Computed values

In$_5$Te$_2$Se$_2$S (R3m) by PBEsol -> a 4.162 Å, c 51.69 Å, density ρ 6.548 g/cm3, mean distance to the closest neighbouring atom 2.905 Å, minimum interatomic distance 2.786 Å
ordered GaP$_{0.5}$Sb$_{0.5}$ (P3m1), (11$\bar{2}$0) facet, 6.1 Å film by LDA -> EA 4.71 eV
Ge$_2$SnF$_8$ (C2/m), two-dimensional crystal, 1 layer by r2SCAN+rVV10 -> computed bandgap energy 4.11 eV
Sr$_2$PtZn (P2$_1$/m), (100) facet, 17.3 Å film by HISS -> computed bandgap energy 0.00 eV
GaBNP, sheet by HISS -> IP 6.17 eV
BaPt$_4$In (F$\bar{4}$3m), neutral barium vacancy (V$_{Ba}$), 24-atom cell, from the pure elements by PBEsol -> energy of formation 2.57 eV
Pt (platinum) (I4/mmm), beryllium on a lattice site (Be$_{Pt}$), 1 in 36 by PBEsol -> substitutional energy -1.19 eV
alabandite (manganese sulfide) by PBEsol+DMFT -> largest lasting magnetic moment of any d shell in the paramagnetic regime 4.540 μB, maximum instantaneous local moment of a d shell 4.580 μB
YAg$_2$GaAl (P4/nmm), (100) facet, 6.2 Å film by PET-OMAD-S (machine-learned potential) -> surface energy γ 1.24 J/m2
ullmannite-type IrSbSe, ruthenium substitutional on iridium (Ru$_{Ir}$), 1 in 8 by LDA (remark: doubtful: it includes the strain energy of another functional's geometry) -> substitutional energy 0.92 eV
Rb5CoTeO2 (P4/mmm), neutral Rb vacancy (10-fold site), 36-atom cell by HSE06 (remark: doubtful: the cell's symmetry or starting geometry may have kept it from a lower structure) -> computed largest energy gap near the Fermi level 0.760 eV, maximum local spin moment 2.229 μB
SrAuP (P-6m2), (11-20) surface, 8.5 Å film by HSE06 -> computed bandgap energy 0.68 eV
La$_3$IrPd$_2$Sn$_3$ (P$\bar{6}$2m), neutral tin self-interstitial (Sn$_{i}$), 27-atom cell by r2SCAN -> maximum change in position of a host atom 2.479 Å
MgHN (Ama2), (110) facet, 3.5 Å film by HISS -> computed minimum direct band gap 3.717 eV
Sc$_3$CuAl$_2$, slab model of the (101) surface, about 12 Å thick ({310} on the underlying cubic axes), with Ga for the outermost Al by r2SCAN -> density of electronic states g(E) within roughly 0.2 eV on either side of the Fermi level 0.583 states/eV per atom
Cs$_2$PdS$_2$ (Cmc2$_1$), (100) facet, 3.7 Å film by PBEsol -> IP 3.38 eV
delta-Pd$_2$Al$_3$, rhodium substitutional on aluminum (Rh$_{Al}$) (6-fold site), 1 in 27 by r2SCAN+SOC -> density of electronic states g(E) within roughly 0.4 eV on either side of the Fermi level 0.310 states/eV per atom
CaAgAl6 (P4/mmm) by r2SCAN-L -> density of electronic states g(E) within roughly 0.4 eV on either side of the Fermi level 0.249 states/eV per atom
Au$_3$Ag$_8$, slab model of the (100) surface, about 9 Å thick ({510} on the underlying cubic axes), with Cu for the outermost Ag by PBEsol -> E$_{vac}$ − E$_F$ 4.52 eV
MAX-phase Ti$_2$GaN, niobium substitutional on titanium (Nb$_{Ti}$), 1 in 16 by r2SCAN -> a 3.001 Å, c 13.30 Å, average distance from the impurity site to the 3 nearest atoms 2.160 Å, ΔV$_{atom}$/V$_{atom}$ 0.563 %
Pd$_2$Ni$_5$ (R$\bar{3}$m) by MS-B86bl -> density of electronic states g(E) within roughly 0.4 eV on either side of the Fermi level 1.103 states/eV per atom, electron spin polarization in an energy window around E$_F$ -67.26 %, maximum local spin moment 0.833 μB
CoGeO3 (C2/c), (001) surface, 4.9 Å film by HSE06 -> mean distance to the closest neighbouring atom 1.769 Å, film thickness t from the outermost nuclear positions 5.084 Å, minimum interatomic distance 1.712 Å
SrRuPF (P4/nmm) by PBEsol -> computed bandgap energy 0.00 eV
CsLiPbSe2 (C2/m), (110) surface, 8.6 Å film by r2SCAN -> EA 1.65 eV